crystal	space group	case	theory	remark	one-third of the trace of the high-frequency dielectric tensor	direction-averaged n(0)	measured
zinc-blende CdS	F-43m	at 2 GPa	GGA-PBEsol	doubtful	6.475	2.545	CdS (hawleyite, F-43m) at ambient pressure: refractive index = 2.5 (at 589 nm); CdS (zincblende, F-43m) at ambient pressure: electronic permittivity = 5.27